Formula  Symmetry  System  Theory  Result  expt.
vanadium oxide (VO2)  P-3m1  double counting: following, bands: r2scan, kelvin: 600, wavelength: 633  r2SCAN+DMFT at 600 K with no U on the anions  paramagnet's gap in DMFT's optics 0.0 eV; reflectance at 633 nm by DMFT 10 %; absorption coefficient at 633 nm by DMFT 4.4 per μm; weight of the conductivity under 0.5 eV by DMFT, as a share of the bands' 62 %; solar absorptance of a metal's flat surface by DMFT 77 %; daylight transmittance of a 10 nm film by DMFT 90 %  VO2 (monoclinic M1, P21/c): optical gap = 0.6 eV (insulating phase)
LiFeAs  P4/nmm  double counting: fixed, bands: r2scan, kelvin: 600, wavelength: 5000  r2SCAN+DMFT at 600 K with no U on the anions and a fixed double counting  paramagnet's gap in DMFT's optics 0.0 eV; reflectance at 5000 nm by DMFT 67 %; absorption coefficient at 5000 nm by DMFT 15.0 per μm; weight of the conductivity under 0.5 eV by DMFT, as a share of the bands' 84 %; solar absorptance of a flat surface by DMFT 55 %; daylight transmittance of a metal's 10 nm film by DMFT 45 %  -